{"compound": "Al4Nb2Tm", "space_group": "I4/mmm", "system": "(001) facet", "method": "r²SCAN+rVV10", "surface energy σ [J/m2]": 2.18}
{"compound": "NbCuO3", "space_group": "C2/m", "system": "(110) facet", "method": "r2SCAN", "remark": "about 0.7 eV less on a face of like energy", "electron affinity (semilocal DFT) [eV]": 5.06, "ionization potential (semilocal DFT) [eV]": 6.30}
{"compound": "RuNb2B2", "space_group": "P4/mnc", "system": "lithium in an interstitial position", "method": "r2SCAN", "E_bind (single Li interstitial) [eV]": -4.88, "voltage on addition of one Li atom [V]": -4.88, "partial atomic volume of a single added Li atom [Å3]": 9.8, "Li-induced change in net cell magnetic moment (one atom added) [Bohr magnetons]": 0.00}
{"compound": "CdDy5", "space_group": "Cmmm", "method": "r2SCAN", "remark": "4f levels left out", "theoretical band gap [eV]": 0.00}
{"compound": "MnGe3S8F48", "space_group": "C2/m", "method": "r²SCAN+rVV10", "remark": "the magnetic order is undecided", "magnetic moment per atom [Bohr magnetons per atom]": 0.05}
{"compound": "Nb36ZnSr5O96", "space_group": "Pm", "method": "r2SCAN", "formation enthalpy [eV atom⁻¹]": -2.93}
{"compound": "IrIn31Te16Se32", "space_group": "Cm", "method": "r²SCAN+rVV10", "calculated density [g cm⁻³]": 5.18, "ΔE vs. competing phases [meV/atom]": 45, "E_coh [eV atom⁻¹]": 3.24}
{"compound": "Sn11RhO24", "space_group": "Pmmm", "method": "r2SCAN", "magnetic moment per atom [Bohr magnetons per atom]": 0.00}
{"compound": "MnCoAl2", "space_group": "I4/mmm", "system": "elements: metals", "method": "r2SCAN", "minimum anti-site pair energy [eV]": 0.01}
{"compound": "Mg2MoO4", "space_group": "Pbca", "method": "r²SCAN+U, at 300 K with vibrations", "r2SCAN+U volume at room temperature including vibrational effects [Å³/atom]": 11.03}
{"compound": "MgHg3Te4", "space_group": "P-43m", "system": "(100) surface", "method": "r²SCAN+rVV10", "electron affinity (semilocal DFT) [eV]": 4.83, "ionization potential (semilocal DFT) [eV]": 5.21}
{"compound": "GaInCu2S4", "space_group": "I-42m", "method": "r2SCAN", "calculated density [g cm⁻³]": 4.60, "ΔE vs. competing phases [meV/atom]": 3, "E_coh [eV atom⁻¹]": 3.78}